Computed values

- amorphous InGaZnO4, In atom (bonded to 6 O; 3.96 Å from the defect) at an O vacancy holding one H (charge -1; as H on metal; the missing O was bonded to 1 In and 3 Ga; nearest metals Ga at 2.0 Å, Ga at 2.2 Å, Ga at 2.5 Å, In at 2.5 Å and In at 2.9 Å): r2SCAN (remark: not checked against measurements; a learned potential made the glass; metals trap two of the electrons, and in HSE06 such forms are almost never as stable as charge +1; without the cell's charged background, about 0.2 eV higher per unit of positive charge; with the core hole its sign may differ) In 1s XPS binding energy shift (initial-state approximation) referenced to the mean of all In sites in the defect-free film 0.06 eV, In 1s BE shift (initial state only, same atom, defective minus pristine) 0.03 eV